HSE06 gives chalcopyrite ZnSiAs2 (space group I-42d) a minimum direct CB1–CB2 splitting near the CBM (HSE06, up to 5 eV) of 0.17 eV.
QSGW gives BaCa<sub>2</sub>As<sub>2</sub>O<sub>8</sub> (space group R-3) a smallest direct gap from quasiparticle self-consistent GW of 8.62 eV.
HSE06 predicts that Cd<sub>2</sub>MgSe<sub>2</sub>S (space group Cmc2<sub>1</sub>) has a net magnetic moment μ of 0.00 Bohr magnetons per atom.
r²SCAN+D4 predicts that C<sub>6</sub>O<sub>2</sub>F<sub>4</sub> (space group P2<sub>1</sub>/c) has a net magnetic moment μ of 0.00 Bohr magnetons per atom.